At the LAK level, TiWCP (P-6m2) (remark: doubtful: it includes the strain energy of another functional's geometry) shows a formation energy of -0.58 eV/atom.